Computed values

- sphalerite-type cadmium(II) selenide: PBEsol (remark: doubtful) density 5.667 g/cm³ [experiment: density 5.66 g/cm³ (zinc blende)]